DFT results

When a reconstructed, initially clean β-Ga$_2$O$_3$(010) slab with 2 F substituted for each of 7.3 O atoms per nm² (A = 1.37 nm² per surface cell) is calculated with r²SCAN+rVV10 (remark: a rebuilt layer, which a real surface needn't reach), the Bader charge state (average net charge) of newly added F attached to 2 Ga is -0.75 e and the mean length of the F-Ga bonds formed by added F with Ga coordination number 2 is 1.907 Å.
We ran PBEsol + defect scattering theory on NiSi$_2$ (space group Fm$\bar{3}$m) (remark: not checked against measurements; the real crystal may never be dilute in its defects) and found that its ρ$_0$ per at.% excess Si (dilute limit, Ni vacancies) is 22.6 micro-ohm cm.
When the reaction 4 MoOCl3(g) → Mo(s) + 3 MoCl4(g) + 2 O2(g) is calculated with CCSD(T) with measured sublimation enthalpies, the ΔH$_r$ at 298 K is 9.23 eV.
When the gas-phase dissociative ionization e⁻ + HfCp2(OMe)2 → HfCp2(OMe) + OCH3⁺ (rearranged) + 2 e⁻ is calculated with ωB97M-V//ωB97X-D3(BJ) (remark: not checked against measurements), the reaction threshold energy from thermochemistry at 0 K is 11.49 eV.
When gaseous Al(O)H (name: hydridooxoaluminium) is calculated with ωB97X-D3(BJ), the Hirshfeld charge on Al is 0.69 e, the Hirshfeld charge on O is -0.59 e and the Hirshfeld charge on H is -0.10 e.
We ran HSE06-D3(BJ)//r²SCAN+rVV10 on the ligand transfer F* + AlCl(CH3)2 → Cl* + AlF(CH3)2, which hands Cl to a top Si atom (originally bonded to 3 O and 1 F) on a-SiO$_2$ with 4.1 F/nm² (A = 1.45 nm² per surface cell) (remark: r2SCAN+rVV10 missed its lab check on barriers; a higher saddle may lie on the way; one patch of a glass that a learned potential made) and found that its reaction barrier with respect to the adsorbed reactant is 1.10 eV, its apparent activation barrier relative to the separated reactants is 0.27 eV and its overall energy barrier, desorption included (largest energy rise from any state to any later state) is 1.15 eV.
We ran r²SCAN ΔSCF on r²SCAN+rVV10 geometries on an S atom (bonded to H and C, and to Al of the surface) of intact adsorbed MeSH on Al$_2$O$_3$(0001) (α phase, clean surface) (surface coverage 0.73 nm⁻²) (remark: not checked against measurements) and found that its core-level S 2p3/2 binding-energy shift (relative to S bonded to H and C in gaseous MeSH) is 0.70 eV, its initial-state part of the S 2p3/2 shift (relative to S bonded to H and C in gaseous MeSH) is 1.87 eV and its final-state (screening) part of the S 2p3/2 shift (relative to S bonded to H and C in gaseous MeSH) is -1.17 eV.
When a single Cu adatom on W(211) is calculated with transition-state theory on PBEsol (remark: the same calculation in r2SCAN+rVV10 missed its lab check on barriers), the site-to-site jump frequency per path along the second-easiest direction at 25 °C is 0.00018 s⁻¹, the site-to-site jump frequency per path along the second-easiest direction at 100 °C is 0.32 s⁻¹, the site-to-site jump frequency per path along the second-easiest direction at 250 °C is 1600 s⁻¹ and the site-to-site jump frequency per path along the second-easiest direction at 400 °C is 180000 s⁻¹.
When the argon–molybdenum neutral-atom pair in isolation (lowest-energy state found, with respect to the isolated atoms) is calculated with scalar-relativistic MP2 (remark: not checked against measurements), the interaction energy at a separation of 0.8 Å is 310.4 eV, the interaction energy at a separation of 0.9 Å is 193.4 eV, the interaction energy at a separation of 1 Å is 123.6 eV, the interaction energy at a separation of 1.1 Å is 82.29 eV, the interaction energy at a separation of 1.2 Å is 55.26 eV and the interaction energy at a separation of 1.3 Å is 37.61 eV.
When Tc incorporated on the Zr sublattice (Tc$_{\mathrm{Zr}}$) in monoclinic ZrO$_2$ (most favourable atomic arrangement for each defect charge) is calculated with DD-r²SCAN (remark: the supercell may bias an open shell's anisotropy; not checked against measurements), the lowest eigenvalue of the elastic dipole tensor in charge state 0 (positive for lattice expansion) is -9.7 eV, the second-largest principal component of the elastic dipole tensor for charge state 0 (positive if the defect expands the lattice) is -1.7 eV and the maximum eigenvalue of the elastic dipole tensor P$_{ij}$ for q = 0 (positive = expansive) is 2.4 eV.
When aqueous-phase acidic hydrolysis of the silicon–nitrogen bond by H$_3$O⁺ in silicon nitride modeled as the Si(NH$_2$)$_3$-NH$_2$ cluster (3 additional explicit water molecules, 1 M etchant, associative mechanism) is calculated with ωB97M-V/SMD//B3LYP-D4 (remark: this method missed its lab check), the relative free energy of the product complex (PC) at 25 °C, with the sum of the isolated reactants set to zero is -132.9 kJ/mol.
We ran r²SCAN+rVV10 on rutile TiO$_2$ with 1 Ti replaced by Hf in a supercell of 8 formula units ((110)-oriented film, in-plane lattice fixed to that of SnO$_2$, space group Cm (No. 8), axes as in undistorted rutile, chosen so that a ≤ b) (remark: not checked against measurements; functionals give different space groups; for one orientation of the dopants) and found that its lattice parameter along the a axis is 4.611 Å, its b-axis length is 4.611 Å, its unit-cell dimension c is 3.201 Å, its V$_{cell}$/Z is 33.95 Å³ and its maximum absolute deviation of the lattice angles α, β, γ from 90° is 4.0 deg.
When an N atom (bonded to 1 H at 1.01 Å, 1 Al at 1.89 Å and 2 Ga at 1.93 to 1.95 Å; 1.0 Å into the Al0.25Ga0.75N from the interface at the N face (000-1) of Al0.25Ga0.75N) in a stack of Si$_3$N$_4$/Al$_{0.25}$Ga$_{0.75}$N (polar faces) is calculated with r²SCAN ΔSCF on HSE06 geometries (remark: atoms' shifts narrowly missed their lab check; one small model of the interface), the N 1s BE shift (reference: mean peak position inside the Al$_{0.25}$Ga$_{0.75}$N) is 0.86 eV.
When the reaction HI(g) → I(surface) + 1/2 H2(g) on NiAl(110) surface carrying 13.0 adsorbed iodine atoms per nm², with no adsorbates beforehand (A = 0.92 nm² per surface cell) is calculated with RPBE//r²SCAN+rVV10 (remark: r2SCAN+rVV10 missed its lab check; a rebuilt layer, which a real surface needn't reach), the ΔE$_r$ averaged over coverage from 0 to this value is -0.28 eV.
We ran r²SCAN+rVV10 on the band of the rock of SiH2 bonded to C and Si (mixed with the motion of the slab's own bonds; one mode per cell) at the reacting site after the step SiH3CH3(g) → SiH2CH3* + H* (at an adatom and the nearest rest atom (bare Si and bare Si)) on clean Si(111)-2×2 with adatoms (A$_{cell}$ = 1.5 nm²) (remark: the product may have lower forms) and found that its harmonic frequency is 444 cm-1.
We ran CCSD(T)//ωB97X-D3(BJ) on gaseous XeF3 (name: xenon trifluoride) (remark: not checked against measurements) and found that its IE_v is 12.02 eV, its first adiabatic ionization energy is 10.50 eV, its EA_v is 3.85 eV, its adiabatic electron affinity (AEA) is 4.27 eV and its VDE (anion) is 4.56 eV.